Computed values

Task: estimate the r²SCAN+rVV10 result for a vacuum-separated HfO2 (110) slab containing 12 cation planes and constructed from the cubic structure (space group Fm-3m) (symmetry-restricted, without adsorbates) (remark: not checked against measurements; keeps its phase only while its symmetry is held).
Answer: surface energy (mean of both faces) 1.9 J/m2, energy relative to the bulk monoclinic (P21/c) phase 559.0 meV per cation, energy above the lowest structure found for this film 60 meV per cation and magnitude of the difference between its faces' vacuum levels 0.00 eV

Task: estimate the r²SCAN on r²SCAN+rVV10 geometries result for an unsupported (010) nanosheet comprising 7 cationic layers of orthorhombic Pca21-Hf0.5Zr0.5O2 (polar c axis, layer-by-layer Hf/Zr ordering, no adsorbates) (remark: not checked against measurements).
Answer: surface energy (mean of both faces) 2.0 J/m2, energy relative to the bulk monoclinic (P21/c) phase 537.2 meV per cation, energy of the crystal that it was cut from relative to the bulk monoclinic (P21/c) phase 54.6 meV per cation and magnitude of the difference between its faces' vacuum levels 0.08 eV

Q: What does PBEsol on r²SCAN+rVV10 geometries give for a vacuum-separated ZrO2 (101) slab containing 5 cation planes and constructed from the tetragonal structure (space group P42/nmc) (orientation given for a 3.6 × 3.6 × 5.2 Å bulk cell, each surface carrying 1 adsorbed HF per 45 Å²) (remark: not checked against measurements)?
A: The surface energy (mean of both faces, relative to the crystal and free HF at 0 K) is 0.4 J/m2, the energy relative to the bulk monoclinic (P21/c) phase and free HF at 0 K is 200.7 meV per cation, the energy of the crystal that it was cut from relative to the bulk monoclinic (P21/c) phase is 78.7 meV per cation and the energy change from the bare film (per HF taken up, negative if favorable) is -2.160 eV.